First-principles data

Crystal & Symmetry & Case & Method & Remark & Result \\
\hline
4H-SiC & P63mc & Sc on Si's site next to vanadium (V, which isn't a vacancy) on Si's site, on the quasi-cubic site of Si and the quasi-cubic site of Si, net spin 1 μB at charge +1 and 0 μB at charge 0, in a metastable form at charge 0 & HISS + one-dimensional multiphonon theory with HSE06 coupling & such values missed their lab check badly, and real capture can be far faster & direct multiphonon capture cross-section at 300 K (hole capture at charge 0) 9.5e-15 cm² \\
wurtzite GaN & P63mc & Fe on Ga's site next to In on Ga's site, net spin 5 μB at charge 0 and 4 μB at charge -1, in a metastable form at charge -1 & DD-r2SCAN + one-dimensional multiphonon theory with HSE06 coupling & such values missed their lab check badly, and real capture can be far faster & direct multiphonon capture cross-section at 300 K (electron capture at charge 0) 3e-17 cm² \\